Computed values

CsKGeF$_{6}$ [C2] was studied in r2SCAN, where its a-axis length equals 6.195 Å, its unit-cell edge length b equals 10.73 Å, its c lattice constant equals 5.666 Å, its volumetric mass density equals 3.163 g/cc, its average nearest-neighbor distance ⟨d$_{NN}$⟩ equals 2.036 Å and its mean interatomic distance between germanium and its 6 nearest neighbouring atoms equals 1.815 Å.

The (11-20) surface of MoRhCo2 [P3m1] (5.3 Å film) was studied in r²SCAN+rVV10 (remark: doubtful: it includes the strain energy of another functional's geometry), where its surface formation energy equals 2.70 J m-2.

Ir$_{2}$IBr$_{5}$ [P1] was studied in RS-DDH+SOC, where its theoretical electronic band gap equals 2.71 eV.

Within MS-PBEl, A15 Cr$_{3}$Rh is found to have a density of electronic states g(E) within roughly 0.4 eV on either side of the Fermi level of 1.390 states/eV per atom.

Within PET-MAD-S 1.6 (machine-learned potential), ScAu$_{8}$Ag$_{2}$ [C2/m] is found to have an atomic volume of 17.8 Å^3/atom.

Within HSE06, a V$_{4}$SiSb$_{2}$(1 0 1) slab [I4/mcm] (t$_{film}$ = 4.2 Å) (remark: doubtful: it includes the strain energy of another functional's geometry) is found to have a surface formation energy of 1.42 J m-2.

Within LDA, a 2D sheet of HfTaV$_{2}$S$_{8}$ [P2/m] (2-layer) is found to have a density of electronic states g(E) within roughly 0.2 eV on either side of the Fermi level of 0.586 states/eV per atom, a spin polarisation in the vicinity of the Fermi level of 51.35 % and a largest single-site spin moment (m$_{max}$) of 1.052 μ_B.

The As$_\text{Te}$ defect (next to 2 Ti and 1 Zr) in ZrTiSe$_{3}$Te [Pm] (1 of 4 replaced) was studied in TM, where its density of electronic states g(E) within roughly 0.4 eV on either side of the Fermi level equals 0.318 states/eV per atom.

Within r2SCAN, the Mn$_\text{Ga}$ defect in Ga$_{2}$S$_{2}$Te [I4$_{1}$md] (1 of 12 replaced) is found to have a substitution energy E$_{sub}$ of 0.53 eV.

Within r2SCAN, a neutral Ga vacancy in BaZn3Ga4 [P4/mmm] (32-atom cell) is found to have a density of electronic states g(E) within roughly 0.4 eV on either side of the Fermi level of 0.400 states/eV per atom.

The O$_\text{N}$ defect in manganese carbodiimide [R$\bar{3}$m] (1 of 16 replaced) was studied in OFR2 (remark: doubtful), where its total magnetic moment per cell equals 0.060 μ_B and its largest single-site spin moment (m$_{max}$) equals 4.309 μ_B.

The K$_\text{Sr}$ defect in SrCuZn$_{3}$ [C2/c] (1 of 6 replaced) was studied in r2SCAN, where its substitution energy E$_{sub}$ equals 1.59 eV.